Computed values

rock-salt AlAs (space group Fm-3m), Si substituting for As, 1 in 27 | r²SCAN (remark: doubtful) | substitution energy E_sub: 1.51 eV
Nb (space group Im-3m), Ta substituting for Nb, 1 in 32 | LDA | substitution energy E_sub: -0.02 eV